compound, symmetry, system, method, remark, vacuum work function [eV], measured
fcc Li, -, "(110) face, d_slab = 10.7 Å", DFT-LDA, -, 3.06, "Li (Im-3m): work function = 2.93 eV (polycrystal, field emission)"
BiSbSe2Te, -, "I substitutional on Te in a sheet, with 25% iodine", HSE03, doubtful, 4.47, -
rock-salt HfC, No. 225, "(001) face, d_slab = 11.4 Å", DFT-LDA, -, 4.49, HfC (Fm-3m): work function = 3.3 eV (approximate value)
monoclinic W3Ge2Si4, No. 12, "(110) face, d_slab = 7.6 Å", DFT (PBEsol), -, 4.36, -